Calculated properties

formula; case; functional; remark; result
α-cristobalite SiO2(101) with 4.9 single silanols per nm²; "band of the rock of CH3 bonded to N (the highest in wavenumber of 3 such; 3 modes per cell) at the reacting site after the step O-SiMe3* + Sn(NMe2)4 → O-Sn(NMe2)3* + SiMe3(NMe2) (earlier: SiMe3(NMe2) binds at O-H and loses NMe2 as HNMe2), 1.6 nm² cell"; r2SCAN+rVV10; "such values missed their lab check in r2SCAN+rVV10; the product may have lower forms"; "harmonic wavenumber of the lowest mode in the band 1244 cm⁻¹; highest harmonic frequency in the band 1263 cm⁻¹; ν̃_harm (E ⊥ surface) 1253 cm⁻¹; harmonic vibrational frequency (E ∥ surface) 1261 cm⁻¹"
Si(100)-(2×1) with coadsorbed NH2 and H (one pair per dimer, all NH2 along one edge of the dimer row); "band of the Hf-N stretch of N bonded to two C and Hf (mixed with the rock of CH3 bonded to C; rock of CH3 bonded to N; the higher in wavenumber of 2 such; 2 modes per cell) at the reacting site after the step N-H* + Hf(NEtMe)4 → N-Hf(NEtMe)3* + HNEtMe, 1.2 nm² cell"; r2SCAN+rVV10; the product may have lower forms; "harmonic wavenumber of the lowest mode in the band 550 cm⁻¹; highest harmonic frequency in the band 573 cm⁻¹"